Simulation summary

Crystal	System	Method	Remark	Result
benzene adsorbed on bare Cu(111)	not dissociated, surface concentration 1.14E14 cm-2	vdW-DF2	the same calculation in r2SCAN+rVV10 missed its lab check	adsorption energy E_ads (negative = exothermic) -0.44 eV
HBr on the 2×1 reconstructed Si(100) surface terminated by one H per dimer atom	not dissociated, surface concentration 0.85E14 cm-2	RPA@PBEsol//r2SCAN+rVV10	not checked against measurements	adsorption energy E_ads (negative = exothermic) -0.11 eV
SiMe3(NHSiMe3) adsorbed on amorphous Si3N4 with 4.3 NH2 and 4.3 NH per nm²	not dissociated, surface concentration 0.86E14 cm-2	rev-vdW-DF2//r2SCAN+rVV10	not checked against measurements; one small patch, and a learned potential made the glass; the surface is metastable, as it has a lower form	adsorption energy E_ads (negative = exothermic) -0.69 eV
iPrOH adsorbed on amorphous SiO2 with 2.1 OSiMe3 and 2.1 OH per nm²	not dissociated, surface concentration 0.69E14 cm-2	RPBE-D3//r2SCAN+rVV10	not checked against measurements; distant slab atoms move, so it may depend on the cell's size; one small patch, and a learned potential made the glass; the surface is metastable, as it has a lower form	adsorption energy E_ads (negative = exothermic) -0.73 eV
NH₃ adsorbed on bare tetragonal SrTiO₃(001) with TiO₂ termination	not dissociated, surface concentration 0.83E14 cm-2	rev-vdW-DF2//r2SCAN+rVV10	the real surface's reconstruction is left out	adsorption energy E_ads (negative = exothermic) -1.11 eV
CH3NCCH2 adsorbed on Ru(10-11)	-	r2SCAN+rVV10//rev-vdW-DF2	the same calculation in rev-vdW-DF2 missed its lab check	E_ads (negative if bound) -3.83 eV; formation energy (gas-phase references: CH₄, NH₃, H₂) 1.86 eV
I-precovered Ir(111) (5.8 I per nm²) with adsorbed CH₄	1.03 nm² surface supercell	r2SCAN+rVV10//rev-vdW-DF2	the same calculation in rev-vdW-DF2 missed its lab check on clean surfaces	E_ads (negative if bound) -0.28 eV; change in adsorption energy relative to the clean surface (positive = weaker binding) -0.10 eV
HfCl4 adsorbed on fluorinated monoclinic HfO2(001), with 7.6 bridging F per nm²	coverage 0.95 per nm², intact	HSE06-D3//r2SCAN+rVV10	not checked against measurements; one of several forms of this termination; the surface is metastable, as it has a lower form	adsorption energy E_ads (negative = exothermic) -2.67 eV
GeH₄ adsorbed on OH-terminated amorphous InGaZnO₄ (6.9 OH nm⁻²)	not dissociated, surface concentration 0.86E14 cm-2	ωB97M-V//r2SCAN+rVV10	not checked against measurements; one small patch, and a learned potential made the glass; the surface is metastable, as it has a lower form	adsorption energy E_ads (negative = exothermic) -0.39 eV
H₂S precursor or gas species adsorbed on hydroxylated anatase TiO₂(001), terminal OH site density 4.7/nm²	not dissociated, surface concentration 0.78E14 cm-2	RPA@PBEsol//r2SCAN+rVV10	not checked against measurements; the real surface's reconstruction is left out	adsorption energy E_ads (negative = exothermic) -0.34 eV
C₂H₂ adsorbed on OH-terminated amorphous Al₂O₃ (7.2 OH nm⁻²)	not dissociated, surface concentration 0.90E14 cm-2	HSE06-D3//r2SCAN+rVV10	not checked against measurements; one small patch, and a learned potential made the glass; the surface is metastable, as it has a lower form; at best metastable, as a reacted form is lower in r2SCAN+rVV10	adsorption energy E_ads (negative = exothermic) -0.48 eV
single Cl atom on hydroxylated monoclinic-phase ZrO₂(001) with a bridging OH density of 7.5 nm⁻²	0.93/nm² coverage	rev-vdW-DF2//r2SCAN+rVV10	not checked against measurements	adsorption energy E_ads (negative = exothermic) -1.31 eV; adsorption energy relative to ½ Cl₂ 0.10 eV
SiH(NMe2)3 adsorbed on bare CoSi2(111), ending in a Si-Co-Si trilayer	not dissociated, surface concentration 0.91E14 cm-2	vdW-DF2	not checked against measurements; at best metastable, as a reacted form is lower in r2SCAN+rVV10	adsorption energy E_ads (negative = exothermic) -0.54 eV
HNEtMe adsorbed on a free monolayer of MoS2	not dissociated, surface concentration 0.72E14 cm-2	r2SCAN+rVV10	not checked against measurements	adsorption energy E_ads (negative = exothermic) -0.40 eV
MoO₂Cl₂ on the bare RuAl(110) surface	not dissociated, surface concentration 1.00E14 cm-2	r2SCAN+rVV10	this method missed its lab check; partly dissociated, with a bond stretched by over 18%; at best metastable, as a reacted form is lower in r2SCAN+rVV10	adsorption energy E_ads (negative = exothermic) -3.25 eV
BH₂Cl_ads on tungsten (110)	-	rev-vdW-DF2	this method missed its lab check	E_ads (negative if bound) -2.87 eV; formation energy (gas-phase references: BH₃, HCl, H₂) -3.82 eV
Br2 adsorbed on Si0.5Ge0.5(100)-(2×1), with one H on each dimer atom	coverage 0.82 per nm², intact	r2SCAN+rVV10	not checked against measurements; one random arrangement of the alloy; at best metastable, as a reacted form is lower in r2SCAN+rVV10	adsorption energy E_ads (negative = exothermic) -0.42 eV
MgCp2 adsorbed on bare bixbyite In2O3(111)	coverage 0.56 per nm², intact	HSE06-D3//r2SCAN+rVV10	not checked against measurements; partly dissociated, with a bond stretched by over 18%	adsorption energy E_ads (negative = exothermic) -2.08 eV
O-precovered Mo(110) (6.2 O per nm²) with adsorbed MoO₂I	1.12 nm² surface supercell	rev-vdW-DF2	this method missed its lab check on clean surfaces; the layer rearranges into a higher form than its reference, and a lower one may exist	E_ads (negative if bound) -4.71 eV
benzotriazole adsorbed on amorphous Si2N2O with 1.7 NH2, 3.4 OH and 3.4 NH per nm²	not dissociated, surface concentration 0.85E14 cm-2	rev-vdW-DF2//r2SCAN+rVV10	not checked against measurements; one small patch, and a learned potential made the glass; the surface is metastable, as it has a lower form	adsorption energy E_ads (negative = exothermic) -1.04 eV
MoOBr₄ on Si-terminated tetragonal MoSi₂(112)	-	rev-vdW-DF2	this method missed its lab check; the surface itself rearranges; some starts fell apart, so it may be short-lived	E_ads (negative if bound) -3.45 eV; formation energy taking Mo(s), HBr(g), H₂O(g) and H₂(g) as the reference states -4.49 eV
SO₂ on an unpassivated Ge(100) wafer surface, p(2×2) with buckled dimers	not dissociated, surface concentration 0.78E14 cm-2	r2SCAN+rVV10	this method missed its lab check	adsorption energy E_ads (negative = exothermic) -1.46 eV